DFT results

Within r2SCAN+rVV10, LiAsTe₂ [R-3m] is found to have a formation energy of -0.4 eV per atom. GaPtIrLi [F-43m] was studied in PBEsol, where its formation energy equals -0.5 eV per atom. NiCs₂Se₄ [C2/m] was studied in r2SCAN+rVV10, where its formation energy equals -0.8 eV per atom. SnI2Cl6 [I4/m] was studied in optB86b-vdW, where its formation energy equals -0.7 eV per atom. ordered Na₀.₅Li₁.₅Sn [P6₃/mmc] was studied in r2SCAN, where its formation energy equals -0.3 eV per atom. ThSi2-type YSi2 [I41/amd] was studied in PBEsol, where its formation energy equals -0.6 eV per atom. SnTl₂As₂Se₆ [P-3] was studied in rev-vdW-DF2, where its formation energy equals -0.3 eV per atom. Ni₅Sr₂Ge₃ [R-3m] was studied in r2SCAN+rVV10, where its formation energy equals -0.4 eV per atom.